Simulation summary

optB88-vdW gives GeS2 [I-42d, #122] (remark: doubtful: it relaxed to a cell whose proportions differ from the given one's by over 8%) a frequency of the lowest Γ-point optical mode (negative values denote imaginary frequencies) of 97.48 cm^-1.

PBE+D3(BJ) predicts that ZrPtS4 [P2/m] has a density of 5.829 g/cm³, a mean nearest-neighbour (NN) spacing of 2.449 Å, a cell length a of 5.625 Å, a unit-cell parameter b of 3.609 Å, a unit-cell parameter c of 5.825 Å and a ∠(a, c) of the conventional cell of 92.91 °.

DFT (LDA) gives NiAuIn [P3m1, #156] an enthalpy of formation of -0.09 eV per atom.

HSE06@PBE gives a 2D form of Hf2S3Se a computed energy gap of 1.86 eV.